{"formula": "ReAl₁₂", "sg": "Im-3, cubic", "xc": "DFT-r2SCAN", "Drude plasma energy ħΩ_p [eV]": 3.97, "root mean square (RMS) electron velocity on the Fermi surface [×10⁵ m/s]": 6.97, "electrical resistivity times electron MFP [×10⁻¹⁶ Ω m²]": 23.8}
{"formula": "V₈N", "sg": "P4₂/mnm, tetragonal", "xc": "DFT-r2SCAN", "Drude plasma energy ħΩ_p [eV]": 3.77, "root mean square (RMS) electron velocity on the Fermi surface [×10⁵ m/s]": 2.64, "electrical resistivity times electron MFP [×10⁻¹⁶ Ω m²]": 9.64, "ωp,min [eV]": 3.07, "Drude plasma energy (maximum over directions) [eV]": 4.87, "ρλ product along the best axis [×10⁻¹⁶ Ω m²]": 5.92}
{"formula": "Sr4Pt9Al24", "sg": "P-1", "xc": "DFT-r2SCAN", "Drude plasma energy ħΩ_p [eV]": 3.17, "root mean square (RMS) electron velocity on the Fermi surface [×10⁵ m/s]": 4.83, "electrical resistivity times electron MFP [×10⁻¹⁶ Ω m²]": 26.0, "ωp,min [eV]": 1.58, "Drude plasma energy (maximum over directions) [eV]": 3.83, "ρλ product along the best axis [×10⁻¹⁶ Ω m²]": 18.7}
{"formula": "CuAu8Ga2", "sg": "C2/m", "xc": "DFT-r2SCAN", "Drude plasma energy ħΩ_p [eV]": 5.88, "root mean square (RMS) electron velocity on the Fermi surface [×10⁵ m/s]": 9.61, "electrical resistivity times electron MFP [×10⁻¹⁶ Ω m²]": 14.4, "ωp,min [eV]": 4.63, "Drude plasma energy (maximum over directions) [eV]": 6.94, "ρλ product along the best axis [×10⁻¹⁶ Ω m²]": 10.6}